Relaxed structures from a DFT study of interstitial H near the interface of SiO2 on the polar faces of 4H-SiC (model 3)

They can include metastable forms and reference structures, such as a clean host or a free molecule. Learned potentials proposed many of the starting structures, and made any amorphous part.

A periodic cell (C91H9O62Si119, net moment 1 μB), relaxed in r2SCAN:
281
Lattice="11.0972 0 0 -0.4268 11.089 0 -0.2774 0.1456 26.3739" pbc="T T T"
C 8.039 0.787 0.647
C 4.131 4.495 0.583
C 3.281 7.484 0.567
C 0.045 0.051 0.723
C 5.036 1.524 0.674
C 1.966 2.183 0.727
C 10.136 3.011 0.704
C 7.143 3.763 0.654
C 1.161 5.22 0.719
C 6.32 6.708 0.735
C 5.516 9.644 0.652
C 9.305 5.966 0.768
C 0.34 8.172 0.766
C 8.517 8.982 0.796
C 2.422 10.409 0.817
Si 9.779 1.262 1.25
Si 3.723 2.751 1.21
Si 2.873 5.738 1.241
Si 6.745 2.026 1.285
Si 0.733 3.497 1.31
Si 8.856 4.241 1.297
Si 5.857 4.98 1.281
Si -0.098 6.455 1.343
Si 8.036 7.203 1.319
Si 5.019 7.94 1.277
Si 7.181 10.183 1.345
Si 4.196 10.883 1.257
Si 2.035 8.656 1.35
Si 10.236 9.445 1.382
Si 1.632 0.543 1.595
C 3.729 2.759 3.14
C 9.736 1.274 3.176
C 6.734 2.019 3.175
C 0.753 3.497 3.204
C 8.861 4.235 3.192
C 5.866 4.978 3.171
C 2.891 5.728 3.154
C -0.09 6.458 3.227
C 8.023 7.215 3.205
C 5.016 7.939 3.174
C 2.046 8.664 3.237
C 7.172 10.161 3.217
C 4.176 10.886 3.174
C 10.183 9.424 3.26
C 1.621 0.541 3.385
Si 6.308 0.296 3.825
Si 8.446 2.507 3.813
Si 5.444 3.254 3.796
Si 2.465 3.999 3.804
Si 10.572 4.734 3.837
Si 7.583 5.473 3.814
Si 4.59 6.213 3.808
Si 1.617 6.942 3.848
Si 6.73 8.43 3.825
Si 3.749 9.167 3.837
Si 8.886 10.651 3.85
Si 3.351 1.046 3.861
Si 0.318 1.791 3.882
Si 9.733 7.694 3.856
Si 0.774 9.884 3.922
C 6.308 0.292 5.72
C 3.336 1.043 5.749
C 8.444 2.509 5.713
C 5.449 3.253 5.697
C 2.469 3.998 5.71
C 10.579 4.737 5.732
C 7.585 5.473 5.712
C 4.594 6.214 5.706
C 1.618 6.948 5.742
C 9.726 7.692 5.748
C 6.728 8.425 5.72
C 3.747 9.171 5.734
C 8.876 10.645 5.743
C 0.327 1.785 5.763
C 0.768 9.898 5.796
Si 6.731 2.02 6.33
Si 3.748 2.771 6.348
Si 8.87 4.241 6.337
Si 5.873 4.981 6.328
Si 8.015 7.198 6.348
Si 1.618 0.551 6.384
Si 9.72 1.282 6.363
Si 0.765 3.511 6.364
Si 2.894 5.718 6.354
Si -0.089 6.462 6.369
Si 5.021 7.933 6.351
Si 2.048 8.667 6.39
Si 10.15 9.412 6.392
Si 7.163 10.146 6.351
Si 4.178 10.891 6.363
C 9.723 1.278 8.24
C 6.728 2.016 8.213
C 3.74 2.77 8.232
C 8.878 4.246 8.22
C 5.869 4.982 8.216
C 2.89 5.721 8.246
C 8.02 7.2 8.234
C 5.016 7.931 8.24
C 7.163 10.138 8.24
C 4.169 10.889 8.246
C 1.612 0.551 8.278
C 0.768 3.51 8.255
C -0.084 6.472 8.261
C 2.042 8.672 8.28
C 10.151 9.417 8.284
Si 8.015 0.779 8.846
Si 7.162 3.751 8.819
Si 10.996 0.056 8.913
Si 5.01 1.534 8.854
Si 2.047 2.28 8.902
Si 10.153 3.001 8.858
Si 4.159 4.486 8.87
Si 1.188 5.236 8.895
Si 9.305 5.977 8.865
Si 6.313 6.709 8.85
Si 3.313 7.436 8.905
Si 0.335 8.193 8.929
Si 8.449 8.913 8.904
Si 5.451 9.654 8.868
Si 2.464 10.399 8.9
C 8.008 0.768 10.719
C 4.999 1.533 10.739
C 10.153 2.992 10.739
C 7.166 3.753 10.683
C 6.32 6.712 10.729
C -0.109 0.064 10.824
C 2.049 2.286 10.812
C 4.151 4.487 10.765
C 1.182 5.239 10.795
C 9.322 5.982 10.753
C 3.303 7.431 10.817
C 8.459 8.903 10.82
C 5.447 9.648 10.754
C 2.459 10.404 10.795
C 0.34 8.208 10.852
Si 6.726 2.02 11.269
Si 8.884 4.245 11.298
Si 5.879 4.984 11.294
Si 1.611 0.558 11.426
Si 9.672 1.292 11.412
Si 0.744 3.514 11.399
Si -0.081 6.476 11.448
Si 8.026 7.157 11.421
Si 5.027 7.917 11.377
Si 7.158 10.137 11.374
Si 4.175 10.89 11.376
Si 3.765 2.778 11.453
Si 2.877 5.7 11.461
Si 2.053 8.696 11.479
Si 10.153 9.436 11.501
C 6.721 2.001 13.079
C 8.91 4.258 13.121
C 5.86 4.989 13.111
C 1.611 0.591 13.311
C 9.618 1.304 13.338
C 0.714 3.52 13.281
C 5.031 7.885 13.252
C 7.143 10.114 13.25
C 4.193 10.886 13.26
C 3.797 2.784 13.434
C 2.871 5.679 13.423
C -0.051 6.483 13.37
C 8.022 7.11 13.352
C 2.083 8.724 13.416
C 10.159 9.473 13.471
Si 6.325 0.338 13.759
Si 0.245 1.797 13.832
Si 8.288 2.657 13.848
Si 6.741 8.358 13.835
Si 3.366 1.027 13.906
Si 5.652 3.303 13.878
Si 10.517 4.76 13.878
Si 7.538 5.266 13.872
Si 4.638 6.142 13.853
Si 2.394 3.917 14.03
Si 1.658 6.998 14.025
Si 9.72 7.686 13.98
Si 3.856 9.164 13.95
Si 8.778 10.671 13.989
Si 0.813 9.997 14.06
C 7.167 3.73 15.099
O 6.437 0.565 15.376
O 0.099 1.867 15.446
O 3.431 0.847 15.53
O 10.212 4.828 15.509
O 4.861 5.942 15.465
O 6.7 8.262 15.462
O 4.219 9.147 15.585
O 8.449 10.7 15.62
O 2.058 3.638 15.665
O 1.786 7.198 15.662
O 1.024 10.244 15.707
H 7.173 3.724 16.184
Si 7.099 11.114 16.442
Si 1.024 2.646 16.512
Si 5.54 8.753 16.485
Si 2.412 0.167 16.586
Si 10.518 4.879 17.095
Si 4.713 6.046 17.063
H 8.811 8.34 17.06
Si 1.871 6.753 17.217
O 1.716 1.446 17.33
O 6.282 9.965 17.268
O 7.903 1.21 17.455
O 0.017 3.429 17.506
O 0.588 5.881 17.487
O 3.179 5.859 17.477
O 5.203 7.538 17.498
H 8.998 8.622 17.721
O 5.521 4.865 17.791
O 2.741 10.529 17.801
O 9.329 5.475 18.025
O 1.845 7.85 18.405
Si 7.608 1.669 18.953
O 7.047 3.182 19.009
Si 5.733 4.104 19.199
Si 9.646 6.25 19.443
O 10.535 7.625 19.442
Si 2.6 10.524 19.415
O 4.476 3.171 19.619
O 6.539 0.679 19.681
Si 0.935 8.209 19.711
O 9.006 1.608 19.771
O 1.174 9.822 19.825
O 3.849 9.605 19.911
O 8.199 6.66 20.016
O 3.085 0.93 20.053
O 10.443 5.146 20.343
O 5.986 5.22 20.339
O 5.909 7.875 20.494
Si 3.86 2.175 20.752
Si 6.788 6.55 20.783
Si 4.799 8.927 21.031
O 1.393 7.617 21.158
Si 6.292 0.597 21.295
Si 9.066 1.684 21.379
O 5.042 1.545 21.668
O 2.928 3.037 21.745
O 5.594 10.156 21.748
O 9.427 3.178 21.832
Si 10.371 4.483 21.814
O 10.141 0.648 21.983
O 7.619 1.227 21.976
O 3.848 8.109 22.04
O 2.813 5.684 22.082
Si 2.496 7.263 22.288
O 0.706 4.133 22.446
O 7.113 6.387 22.366
Si 2.309 4.242 22.617
O 9.656 5.566 22.755
O 8.748 9.631 23.236
Si 8.27 5.996 23.416
Si 9.512 11.05 23.425
O 2.03 7.59 23.843
O -0.115 11.012 24.094
O 2.721 4.18 24.199
O 8.68 7.275 24.296
O 9.043 0.829 24.444
Si 8.068 8.737 24.403
O 7.791 4.903 24.478
O 6.461 8.613 24.503
O 7.151 2.426 24.642
O 5.295 4.136 24.586
O 5.972 11.1 24.642
O 4.092 6.405 24.74
O 3.97 9.111 24.666
Si 3.18 7.73 25.034
Si 3.932 4.822 25.091
Si 7.604 0.989 25.168
Si 6.772 3.875 25.175
Si 5.396 9.672 25.171
Si 0.832 0.388 25.541
O 1.371 1.963 25.68
O 8.55 9.439 25.771
O 1.755 10.544 25.765
H 4.766 1.653 25.948
H 9.892 3.181 25.979
H 0.831 5.36 25.994
H 6.061 6.852 26.014
H 0.062 8.329 26.042
H 9.063 6.126 26.054

A periodic cell (C91H9O62Si119, charge +1), relaxed in r2SCAN:
281
Lattice="11.0972 0 0 -0.4268 11.089 0 -0.2774 0.1456 26.3739" pbc="T T T"
C 4.126 4.501 0.591
C 3.275 7.49 0.577
C 0.04 0.057 0.734
C 8.033 0.793 0.657
C 5.031 1.53 0.683
C 1.961 2.188 0.737
C 10.131 3.017 0.713
C 7.137 3.769 0.662
C 1.156 5.226 0.729
C 6.313 6.714 0.745
C 5.51 9.65 0.662
C 9.299 5.972 0.779
C 0.334 8.178 0.777
C 8.511 8.988 0.806
C 2.417 10.415 0.828
Si 3.718 2.757 1.216
Si 2.868 5.744 1.248
Si 9.773 1.267 1.256
Si 6.739 2.032 1.291
Si 0.728 3.502 1.317
Si 8.85 4.247 1.304
Si 5.852 4.986 1.287
Si 8.03 7.209 1.326
Si 5.013 7.946 1.284
Si 4.191 10.889 1.264
Si -0.103 6.461 1.35
Si 2.03 8.662 1.358
Si 10.23 9.451 1.388
Si 7.174 10.189 1.352
Si 1.626 0.549 1.604
C 9.731 1.28 3.187
C 6.728 2.026 3.185
C 3.724 2.765 3.151
C 0.748 3.502 3.215
C 8.856 4.24 3.202
C 5.861 4.984 3.181
C 2.886 5.734 3.165
C -0.095 6.463 3.238
C 8.018 7.22 3.216
C 5.011 7.945 3.185
C 2.041 8.669 3.249
C 7.166 10.167 3.228
C 4.17 10.892 3.185
C 10.178 9.429 3.27
C 1.616 0.547 3.397
Si 6.302 0.302 3.831
Si 8.441 2.512 3.819
Si 5.438 3.259 3.802
Si 2.46 4.004 3.811
Si 10.567 4.739 3.842
Si 7.578 5.478 3.819
Si 4.585 6.219 3.814
Si 6.725 8.436 3.831
Si 3.745 9.173 3.844
Si 3.346 1.052 3.868
Si 0.312 1.797 3.889
Si 1.612 6.947 3.854
Si 9.727 7.699 3.861
Si 0.769 9.89 3.928
Si 8.881 10.656 3.855
C 6.303 0.298 5.73
C 8.438 2.514 5.725
C 5.444 3.259 5.709
C 2.464 4.003 5.722
C 10.574 4.742 5.744
C 7.58 5.478 5.723
C 4.589 6.219 5.718
C 6.723 8.431 5.731
C 3.743 9.177 5.746
C 3.332 1.049 5.761
C 0.323 1.791 5.775
C 1.614 6.953 5.753
C 9.722 7.698 5.759
C 0.764 9.904 5.807
C 8.871 10.651 5.753
Si 6.725 2.025 6.336
Si 8.865 4.245 6.341
Si 5.867 4.986 6.334
Si 8.009 7.202 6.35
Si 1.614 0.557 6.389
Si 9.715 1.288 6.368
Si 3.744 2.777 6.355
Si 0.76 3.517 6.37
Si 2.89 5.723 6.36
Si -0.093 6.467 6.371
Si 5.016 7.939 6.356
Si 2.044 8.672 6.393
Si 10.146 9.418 6.393
Si 7.158 10.152 6.353
Si 4.174 10.897 6.369
C 6.723 2.022 8.226
C 3.736 2.775 8.245
C 8.873 4.249 8.231
C 5.865 4.987 8.23
C 8.015 7.204 8.243
C 7.158 10.144 8.249
C 1.608 0.557 8.292
C 9.718 1.283 8.252
C 0.764 3.516 8.269
C 2.886 5.726 8.261
C -0.088 6.476 8.272
C 5.012 7.936 8.254
C 2.039 8.678 8.291
C 10.148 9.423 8.294
C 4.165 10.895 8.258
Si 7.157 3.755 8.826
Si 10.992 0.063 8.912
Si 8.009 0.786 8.851
Si 5.005 1.539 8.862
Si 2.043 2.286 8.91
Si 10.149 3.006 8.865
Si 4.155 4.491 8.879
Si 1.185 5.24 8.899
Si 9.3 5.978 8.862
Si 6.308 6.713 8.853
Si 3.309 7.441 8.911
Si 0.335 8.199 8.922
Si 8.443 8.92 8.896
Si 5.446 9.661 8.873
Si 2.461 10.406 8.906
C 8.003 0.774 10.731
C 7.162 3.758 10.696
C 6.314 6.717 10.744
C -0.112 0.073 10.839
C 4.994 1.539 10.753
C 2.044 2.293 10.827
C 10.149 2.996 10.753
C 4.146 4.494 10.782
C 1.18 5.242 10.814
C 9.316 5.984 10.761
C 3.3 7.436 10.831
C 8.453 8.91 10.824
C 5.443 9.654 10.765
C 2.456 10.41 10.808
C 0.34 8.213 10.858
Si 6.72 2.025 11.279
Si 8.877 4.244 11.306
Si 5.875 4.984 11.306
Si 1.612 0.565 11.437
Si 9.664 1.298 11.421
Si 0.739 3.516 11.413
Si -0.083 6.477 11.422
Si 8.016 7.163 11.393
Si 5.022 7.926 11.386
Si 7.15 10.147 11.379
Si 4.172 10.897 11.387
Si 3.761 2.783 11.465
Si 2.877 5.708 11.476
Si 2.057 8.703 11.486
Si 10.151 9.447 11.463
C 6.715 2.005 13.093
C 8.904 4.258 13.135
C 5.86 4.995 13.126
C 1.606 0.595 13.324
C 0.707 3.529 13.299
C 5.033 7.889 13.264
C 7.14 10.12 13.26
C 4.191 10.892 13.275
C 9.615 1.303 13.352
C 2.865 5.687 13.447
C -0.059 6.494 13.401
C 8.025 7.118 13.375
C 2.087 8.731 13.43
C 3.791 2.79 13.454
C 10.157 9.469 13.501
Si 9.718 7.703 13.731
Si 6.32 0.345 13.776
Si 0.241 1.801 13.848
Si 6.73 8.377 13.848
Si 3.364 1.033 13.924
Si 8.281 2.653 13.863
Si 5.644 3.304 13.893
Si 10.504 4.749 13.901
Si 7.532 5.247 13.895
Si 4.638 6.147 13.871
Si 3.865 9.173 13.967
Si 8.762 10.68 14.006
Si 2.388 3.921 14.055
Si 1.672 7.014 14.051
Si 0.833 10.005 14.077
C 7.163 3.725 15.118
O 6.452 0.561 15.391
O 3.422 0.844 15.545
O 0.086 1.869 15.459
O 10.2 4.867 15.527
O 4.872 5.951 15.478
O 6.724 8.252 15.475
O 4.241 9.144 15.597
O 8.458 10.673 15.639
O 2.043 3.64 15.685
O 1.742 7.217 15.687
O 1.013 10.245 15.721
H 9.958 7.749 15.943
H 9.2 7.776 15.925
H 7.164 3.712 16.203
Si 1.009 2.646 16.532
Si 5.557 8.745 16.505
Si 7.11 11.114 16.466
Si 2.405 0.169 16.609
Si 10.507 4.881 17.122
Si 4.723 6.043 17.079
Si 1.869 6.755 17.244
O 1.701 1.445 17.345
O 6.31 9.951 17.283
O 7.918 1.211 17.466
O -0.015 3.422 17.514
O 0.595 5.864 17.502
O 3.182 5.869 17.471
O 5.222 7.531 17.512
O 5.522 4.857 17.797
O 2.733 10.526 17.814
O 9.318 5.511 18.024
O 1.835 7.85 18.425
Si 7.614 1.671 18.97
O 7.053 3.184 19.008
Si 5.735 4.099 19.212
O 10.514 7.65 19.415
Si 2.594 10.53 19.433
Si 9.628 6.273 19.461
O 4.477 3.167 19.619
O 6.541 0.68 19.687
Si 0.915 8.221 19.727
O 9.012 1.609 19.781
O 1.164 9.832 19.831
O 3.845 9.613 19.916
O 8.179 6.682 20.019
O 3.076 0.939 20.057
O 5.985 5.218 20.344
O 10.43 5.166 20.346
O 5.883 7.87 20.51
Si 3.857 2.18 20.761
Si 6.773 6.554 20.8
Si 4.784 8.933 21.047
O 1.357 7.622 21.172
Si 6.29 0.6 21.303
Si 9.066 1.691 21.392
O 5.038 1.546 21.671
O 2.929 3.052 21.745
O 9.418 3.191 21.83
Si 10.365 4.494 21.819
O 5.59 10.159 21.756
O 10.14 0.658 21.998
O 7.616 1.234 21.981
O 3.815 8.13 22.048
O 2.798 5.699 22.086
Si 2.47 7.274 22.301
O 0.701 4.139 22.441
O 7.108 6.387 22.377
Si 2.303 4.253 22.621
O 9.653 5.58 22.758
O 8.741 9.638 23.246
Si 8.267 6.001 23.428
Si 9.508 11.056 23.438
O 2.013 7.598 23.858
O -0.12 11.014 24.105
O 2.716 4.188 24.202
O 8.673 7.281 24.308
Si 8.061 8.743 24.413
O 9.037 0.836 24.455
O 7.796 4.902 24.487
O 6.454 8.617 24.512
O 5.293 4.151 24.593
O 7.14 2.43 24.651
O 4.08 6.414 24.747
O 3.961 9.118 24.675
O 5.966 11.104 24.651
Si 3.169 7.738 25.042
Si 3.926 4.83 25.096
Si 7.598 0.994 25.176
Si 6.768 3.881 25.182
Si 5.388 9.677 25.178
Si 0.828 0.394 25.55
O 1.367 1.969 25.691
O 8.543 9.445 25.781
O 1.751 10.549 25.778
H 4.761 1.658 25.958
H 9.887 3.186 25.988
H 0.825 5.366 26.004
H 6.054 6.859 26.023
H 9.057 6.132 26.064
H 0.057 8.335 26.052

A periodic cell (C91H9O62Si119, charge -1), relaxed in r2SCAN:
281
Lattice="11.0972 0 0 -0.4268 11.089 0 -0.2774 0.1456 26.3739" pbc="T T T"
C 8.04 0.788 0.646
C 4.131 4.496 0.582
C 3.282 7.484 0.563
C 0.045 0.052 0.721
C 5.037 1.525 0.672
C 1.966 2.183 0.726
C 10.137 3.012 0.702
C 7.143 3.764 0.652
C 1.162 5.221 0.718
C 6.321 6.708 0.733
C 5.517 9.645 0.65
C 9.306 5.966 0.766
C 0.341 8.172 0.765
C 8.518 8.983 0.795
C 2.423 10.409 0.814
Si 3.724 2.751 1.212
Si 2.873 5.739 1.242
Si 9.78 1.263 1.252
Si 6.745 2.026 1.286
Si 0.734 3.497 1.312
Si 8.857 4.242 1.298
Si 5.858 4.981 1.282
Si -0.097 6.455 1.344
Si 8.037 7.203 1.32
Si 5.021 7.94 1.277
Si 7.182 10.184 1.346
Si 4.197 10.884 1.258
Si 2.037 8.657 1.35
Si 10.237 9.445 1.384
Si 1.633 0.543 1.595
C 3.73 2.759 3.138
C 9.737 1.274 3.174
C 6.735 2.02 3.173
C 0.754 3.497 3.202
C 8.862 4.235 3.189
C 5.867 4.979 3.169
C 2.892 5.729 3.152
C -0.09 6.458 3.225
C 8.024 7.215 3.203
C 5.017 7.94 3.171
C 2.047 8.664 3.234
C 7.173 10.162 3.215
C 4.177 10.886 3.172
C 10.185 9.424 3.258
C 1.622 0.541 3.383
Si 6.309 0.296 3.828
Si 8.447 2.508 3.816
Si 5.445 3.254 3.798
Si 2.466 3.999 3.806
Si 10.573 4.735 3.84
Si 7.585 5.474 3.817
Si 4.591 6.214 3.81
Si 6.731 8.43 3.828
Si 3.75 9.167 3.84
Si 3.352 1.046 3.863
Si 0.319 1.791 3.885
Si 1.618 6.942 3.851
Si 9.734 7.694 3.86
Si 0.775 9.884 3.925
Si 8.887 10.651 3.853
C 6.309 0.291 5.718
C 3.338 1.042 5.746
C 8.445 2.51 5.711
C 5.451 3.253 5.694
C 2.47 3.998 5.707
C 10.58 4.737 5.73
C 7.586 5.474 5.709
C 4.595 6.214 5.703
C 1.619 6.948 5.74
C 9.728 7.693 5.747
C 6.73 8.425 5.719
C 3.747 9.171 5.732
C 8.877 10.645 5.741
C 0.328 1.785 5.76
C 0.768 9.898 5.794
Si 6.732 2.02 6.333
Si 8.872 4.242 6.342
Si 5.874 4.982 6.332
Si 1.619 0.55 6.389
Si 9.721 1.282 6.368
Si 3.75 2.771 6.351
Si 0.765 3.511 6.368
Si 2.896 5.719 6.358
Si -0.088 6.463 6.376
Si 8.016 7.198 6.355
Si 5.022 7.934 6.355
Si 2.048 8.666 6.396
Si 10.151 9.412 6.4
Si 7.165 10.145 6.357
Si 4.18 10.891 6.367
C 9.724 1.278 8.237
C 6.729 2.016 8.211
C 3.742 2.769 8.227
C 8.88 4.247 8.218
C 5.871 4.982 8.211
C 2.891 5.722 8.242
C 8.021 7.2 8.233
C 5.017 7.931 8.237
C 7.166 10.136 8.239
C 4.171 10.888 8.243
C 1.614 0.551 8.274
C 0.769 3.51 8.25
C -0.083 6.473 8.259
C 2.041 8.671 8.279
C 10.152 9.416 8.284
Si 7.164 3.752 8.822
Si 10.997 0.055 8.921
Si 8.017 0.778 8.851
Si 5.012 1.534 8.857
Si 2.048 2.279 8.904
Si 10.154 3.001 8.862
Si 4.161 4.487 8.872
Si 1.188 5.236 8.901
Si 9.307 5.98 8.877
Si 6.315 6.71 8.858
Si 3.314 7.436 8.91
Si 0.334 8.193 8.943
Si 8.452 8.911 8.918
Si 5.453 9.653 8.872
Si 2.464 10.398 8.904
C 8.01 0.767 10.718
C 5.002 1.532 10.736
C 10.154 2.992 10.736
C 7.168 3.754 10.68
C 6.322 6.713 10.725
C -0.108 0.063 10.819
C 2.052 2.285 10.806
C 4.152 4.486 10.759
C 1.182 5.239 10.788
C 9.324 5.984 10.754
C 3.303 7.432 10.814
C 8.461 8.902 10.824
C 5.449 9.647 10.752
C 2.46 10.403 10.793
C 0.339 8.208 10.854
Si 6.73 2.021 11.271
Si 8.888 4.25 11.3
Si 5.88 4.987 11.294
Si 1.607 0.556 11.427
Si 9.677 1.29 11.416
Si 0.747 3.517 11.397
Si 5.029 7.913 11.38
Si 7.163 10.133 11.381
Si 4.176 10.887 11.377
Si 3.767 2.778 11.451
Si 2.874 5.699 11.459
Si -0.086 6.482 11.483
Si 8.036 7.158 11.458
Si 2.048 8.693 11.483
Si 10.151 9.429 11.541
C 6.724 2.001 13.077
C 8.912 4.262 13.117
C 5.86 4.988 13.107
C 1.616 0.591 13.308
C 9.618 1.308 13.34
C 0.718 3.515 13.273
C 5.028 7.886 13.253
C 7.146 10.112 13.251
C 4.195 10.884 13.256
C 3.801 2.782 13.426
C 2.875 5.677 13.412
C -0.051 6.483 13.372
C 8.026 7.109 13.356
C 2.078 8.723 13.413
C 10.161 9.478 13.462
Si 6.33 0.334 13.753
Si 0.247 1.797 13.828
Si 8.293 2.665 13.845
Si 4.636 6.142 13.846
Si 6.753 8.344 13.833
Si 3.366 1.027 13.897
Si 5.657 3.306 13.875
Si 10.527 4.772 13.865
Si 7.545 5.291 13.86
Si 3.847 9.161 13.945
Si 2.396 3.918 14.017
Si 1.641 6.99 14.014
Si 8.795 10.658 13.984
Si 0.791 9.992 14.053
Si 9.724 7.682 14.27
C 7.17 3.74 15.091
O 6.431 0.567 15.371
O 0.113 1.865 15.446
O 3.439 0.856 15.524
O 10.23 4.756 15.501
O 4.848 5.939 15.464
O 6.677 8.273 15.46
O 4.2 9.156 15.584
O 8.447 10.706 15.619
O 2.071 3.642 15.657
O 1.838 7.183 15.651
O 1.032 10.249 15.702
H 7.181 3.737 16.177
Si 7.095 11.108 16.43
Si 1.037 2.653 16.506
Si 5.524 8.762 16.477
Si 2.416 0.171 16.572
Si 10.528 4.878 17.075
Si 4.705 6.052 17.058
Si 1.877 6.752 17.201
H 8.826 8.343 17.199
O 1.73 1.452 17.327
O 6.258 9.977 17.267
O 7.895 1.207 17.45
O 0.047 3.439 17.517
O 0.582 5.896 17.476
O 3.178 5.851 17.499
O 5.184 7.546 17.495
O 5.524 4.877 17.793
O 2.748 10.536 17.795
H 8.552 8.55 17.862
O 9.336 5.453 18.023
O 1.853 7.851 18.396
Si 7.603 1.668 18.943
O 7.043 3.181 19.014
Si 5.733 4.11 19.194
Si 9.654 6.248 19.423
O 10.542 7.621 19.442
Si 2.602 10.525 19.403
O 4.476 3.177 19.622
O 6.536 0.68 19.681
Si 0.94 8.208 19.694
O 9 1.605 19.767
O 1.179 9.822 19.821
O 3.852 9.608 19.91
O 8.209 6.651 20.013
O 3.088 0.928 20.056
O 5.988 5.22 20.342
O 10.448 5.152 20.345
O 5.921 7.879 20.488
Si 3.863 2.175 20.748
Si 6.796 6.551 20.772
Si 4.805 8.928 21.021
O 1.403 7.62 21.148
Si 6.291 0.599 21.292
Si 9.063 1.685 21.371
O 5.043 1.547 21.67
O 2.93 3.034 21.747
O 5.596 10.157 21.747
O 9.428 3.177 21.827
Si 10.372 4.484 21.807
O 10.141 0.651 21.981
O 7.62 1.226 21.976
O 3.859 8.103 22.034
O 2.815 5.683 22.08
Si 2.502 7.264 22.276
O 0.706 4.131 22.445
O 7.119 6.393 22.359
Si 2.309 4.242 22.614
O 9.657 5.557 22.763
O 8.751 9.633 23.235
Si 8.27 5.997 23.412
Si 9.513 11.054 23.422
O 2.038 7.592 23.835
O -0.115 11.015 24.092
O 2.719 4.182 24.197
O 8.683 7.277 24.291
O 9.044 0.829 24.444
Si 8.071 8.739 24.401
O 7.78 4.912 24.477
O 6.464 8.616 24.501
O 7.157 2.43 24.641
O 5.292 4.128 24.586
O 5.973 11.102 24.642
O 4.095 6.403 24.737
O 3.974 9.111 24.663
Si 3.183 7.729 25.029
Si 3.931 4.821 25.091
Si 7.606 0.991 25.169
Si 6.771 3.876 25.176
Si 5.398 9.674 25.171
Si 0.831 0.389 25.541
O 1.371 1.964 25.677
O 8.552 9.439 25.768
O 1.756 10.546 25.762
H 4.766 1.653 25.947
H 9.893 3.181 25.978
H 0.831 5.36 25.992
H 6.062 6.852 26.012
H 0.062 8.33 26.041
H 9.064 6.126 26.052
